DFT results

formula, system, theory, remark, W 4f7/2 core-level binding energy relative to EF (calibrated against one experimental peak) [eV], W 4f7/2 core-level shift with respect to the substrate line [eV]
W(110)-(2×1) with 0.5 ML of O in threefold hollow sites, "surface W atom (bonded to 2 O and 10 W, and to O and Ru of the adsorbate; 1.0 Å below the adsorbate-free surface's top heavy atom; W-O 1.98 to 2.17 Å, W-W 2.76 to 3.37 Å, W-adsorbate O 2.13 Å, W-adsorbate Ru 2.59 Å) beside reacted RuO4 (split into O2Ru (on W) and 2 × O (on W)), θ = 0.88 nm⁻²", PBEsol ΔSCF on r2SCAN+rVV10 geometries, "its lab check passed, but had no case like this; other products may be lower", 32.02, 0.63